Compound  System  Method  Remark  Adsorption energy (negative if bound) [eV]
XeF2 adsorbed on bare α-Al2O3(0001)  coverage 0.73 per nm², intact  ωB97M-V//r2SCAN+rVV10  not checked against measurements; at best metastable, as a reacted form is lower in r2SCAN+rVV10  -1.50